fluorinated monoclinic HfO₂(1̄11) with a surface F density of 18.3 × 10¹⁴ cm⁻², surface Hf atom (bonded to 4 F and 4 O; 2.2 Å below the adsorbate-free surface's top heavy atom; one of 2 alike) beside intact adsorbed TiCl4, surface coverage 0.76 nm⁻²; r2SCAN+rVV10 (remark: the surface is metastable, as it has a lower form; partly dissociated, with a bond stretched by over 18%; a bond of the surface opens); length of the shortest hafnium–fluorine bond 1.91 angstrom; length of the longest hafnium–fluorine bond 2.24 angstrom; length of the shortest hafnium–oxygen bond 2.10 angstrom; length of the longest hafnium–oxygen bond 2.29 angstrom
gas-phase dissociation Zr(NCO)(NMe2)3⁻ → Zr(NMe2)3⁻ + NCO; ωB97M-V//ωB97X-D3(BJ) (remark: not checked against measurements); fragmentation energy at 0 K 5.42 eV
the reaction TaCl5* → TaCl4* + Cl* on Si-terminated TaSi2(10-12) precovered with 7.9 Cl per nm², 1.53 nm² cell; harmonic transition-state theory on rev-vdW-DF2 (remark: this method missed its lab check on clean surfaces' barriers; the surface itself rearranges; the layer rearranges into a lower form than its reference; the layer has a lower arrangement that the search missed; the saddle has no imaginary mode on a rigid slab; counts from the reactant's rearranged layer; the top may be too high, as its layer is in a higher form than the reactant's; may include a further rebuilding of the surface; may be too fast, as any rise to the separated fragments isn't counted); log10 of the rate constant of the forward reaction in s⁻¹ at 200 °C -7.4; log10 of the rate constant of the forward reaction in s⁻¹ at 300 °C -4.1; log10 of the rate constant of the forward reaction in s⁻¹ at 400 °C -1.7
Al_Zn-doped MgZnO₂ (Pmc21) at 6.25% site fraction, 1.3×10²¹ Al/cm³, long-range-ordered alloy, regularly spaced neutral dopants, constrained to the pristine r2SCAN cell, no SO coupling; LAK on r2SCAN geometries (remark: not checked against measurements); EF − EC (rigid-band approximation, undoped host at the same electron concentration) 1.084 eV; N(EF) of the undoped host with rigid bands filled to the same electron concentration 2.3e+21 per eV per cm³
Si₃H₈* → SiH₃SiH₂SiH₂* + H* on the Si-terminated CoSi₂(111) surface with 3.6 CO/nm² preadsorbed, A = 1.12 nm²; rev-vdW-DF2 (remark: this method missed its lab check on clean surfaces' barriers; the clean surface's value is doubtful; it binds differently on the clean surface); TS energy shift, covered minus clean surface, gas-referenced 0.31 eV
a-InGaZnO (In:Ga:Zn = 2:1:3), In atom (bonded to 4 O; to 5 O without the defect; 2.46 Å from the defect) at an O vacancy (charge +2; the missing O was bonded to 2 In and 1 Zn; nearest metals In at 2.3 Å, In at 2.5 Å, Zn at 2.8 Å, Ga at 2.9 Å and Ga at 3.0 Å); r²SCAN (remark: not checked against measurements; a learned potential made the glass; without the cell's charged background, about 0.2 eV higher per unit of positive charge; with the core hole its sign may differ); In 1s BE shift (initial state only) vs. mean In BE of the defect-free film 0.77 eV; In 1s BE shift (initial state only, same atom, defective minus pristine) 0.42 eV
single Rh_Si substitution in the top atomic plane of the Si-terminated (021) surface of C49-TiSi₂, a < c < b axis convention, Rh leaves the site on relaxation; BEEF-vdW on rescaled rev-vdW-DF2 geometries (remark: the same calculation in rev-vdW-DF2 missed its lab check on pure metals; the real surface would probably be partly covered by its own adatoms; not fully relaxed); E_sub (Rh replacing Si, solid Rh and Si as references) 0.05 eV; E_seg (vs. equivalent site 5.4 Å deep, negative when this site is preferred) -0.60 eV
single W adatom on one layer of pseudomorphic Ru on Cu(111); RPBE (remark: not checked against measurements; a lower route may have been missed; the adatom is metastable, as it's lower once it enters or rearranges the surface; it may sink or react before it hops; the adatom is partly embedded, or the surface buckles under it; the added element's arrangement is assumed); activation barrier for atomic exchange between the adatom and the surface layer 0.275 eV
interstitial Sb in amorphous La₂O₃, average of the lowest-energy sites of the cells; HSE06 on r2SCAN geometries (remark: not checked against measurements; a learned potential made the glass; this method may prefer other sites; charge or spin leaves the guest in some cells; an electronic state is unsure; a charge between them is left out, as it didn't stay on the guest); transition level (+5/+3) above Ev 1.24 eV
gallium zinc oxide (amorphous, 5 Ga per 1 Zn), O atom (bonded to 2 Ga and 1 Zn; 3.21 Å from the defect) at an O vacancy with one H 2.1 Å away (charge -1; as H on metal; the missing O was bonded to 3 Ga; the metals nearest to the vacant site are Ga at 1.5 Å, Ga at 1.6 Å, Ga at 2.1 Å, Ga at 3.2 Å and Zn at 3.3 Å); LAK on r2SCAN geometries (remark: such values missed their lab check; a learned potential made the glass; metals trap two of the electrons); C_Q (e²qQ/h) of ¹⁷O -4.79 MHz
the reaction MoCp2Cl2* → MoCp2Cl* + Cl* on Mo(110) precovered with 1.7 (Cp) per nm², 1.75 nm² cell; harmonic transition-state theory on rev-vdW-DF2 (remark: this method missed its lab check on clean surfaces' barriers; the path may rise further; any barrier to entering the layer is left out; only an estimate, as no saddle converged; may be too fast, as any rise to the separated fragments isn't counted; further bonds break past the saddle); log10 of the reactive uptake coefficient at 300 °C, excluding site blocking by the layer 0.0
HfN (Fm-3m), Br trapped at a vacancy of N, Br next to 6 Hf and 12 N, including the vacancy's formation, Br taken from Br2 gas, removed N referred to the pure element; r²SCAN (remark: not checked against measurements); solution energy without ZPE correction 7.69 eV; zero-point-corrected energy of solution ΔE_sol 7.72 eV
SiO₂(101) (α-cristobalite, 4.9 single silanols/nm²), band of the symmetric B-O stretch of OH bonded to B (mixed with the Si-O stretch of O bonded to B and Si; motion of the slab's own bonds; one mode per cell) at the reacting site before the step B-O-H* + Hf(NMe2)4 → B-O-Hf(NMe2)3* + HNMe2 (earlier: BCl3 binds at O-H and loses Cl as HCl, then H2O replaces the grafted group's Cl with OH, releasing HCl (twice)), simulation cell of 1.6 nm²; GGA-PBEsol (remark: not checked against measurements; less sure, as it couples to atoms that were held); surface-normal component of the infrared intensity per cell 22 km/mol
amorphous Ta2O5 with 4.7 OH per nm², O atom (bonded to Mo, and to Ta of the surface) of intact adsorbed MoO2Cl2, coverage 0.79 per nm²; r2SCAN+rVV10 (remark: one small patch, and a learned potential made the glass; the surface is metastable, as it has a lower form); O-Mo bond distance 1.77 angstrom; distance from adsorbate O to the bonded surface Ta atom 2.19 angstrom; perpendicular height above the outermost heavy atom of the adsorbate-free substrate -1.2 angstrom
gaseous Rh(C2H4)(CO), name: carbonyl(ethylene)rhodium; binary-encounter-Bethe (BEB) theory on G0W0 levels//ωB97X-D3(BJ) (remark: not checked against measurements); ⟨σ_ion v⟩ for Maxwellian electrons at kT_e = 2 eV 9.3e-16 m³/s; ⟨σ_ion v⟩ for Maxwellian electrons at kT_e = 3 eV 5.6e-15 m³/s; ⟨σ_ion v⟩ for Maxwellian electrons at kT_e = 5 eV 2.9e-14 m³/s; ⟨σ_ion v⟩ for Maxwellian electrons at kT_e = 10 eV 1.3e-13 m³/s
migration of the S atom deeper into Al₃Ti at its Al-terminated (110) surface, 1.4 S nm⁻², incorporation from the most stable surface site into the most stable subsurface site (2.15–5 Å deep); r2SCAN+rVV10 + harmonic transition-state theory on rescaled rev-vdW-DF2 geometries and vibrations (remark: not checked against measurements; the saddle leads to a state with a displaced host atom); log₁₀ k (T = 200 °C, k in s⁻¹) -43.3; log₁₀ k (T = 300 °C, k in s⁻¹) -33.5; log₁₀ k (T = 400 °C, k in s⁻¹) -26.7